Simulation summary

r2SCAN+rVV10 gives Cu2NbSe4 (P-42m) a mean Bader charge (Cu) of 0.38 e, a mean Bader charge (Nb) of 1.62 e and a mean Bader charge (Se) of -0.60 e.